DFT results

GGA-PBEsol predicts that orthorhombic ordered Zr0.5Ti0.5O2 (space group #65) has a longest Ti–neighbour distance in the first coordination sphere of 1.993 Å.